Computed values

| compound | space group | theory | formation energy [eV per atom] |
|---|---|---|---|
| CdTl6I2Br6 | #225 | r2SCAN+rVV10 | -0.85 |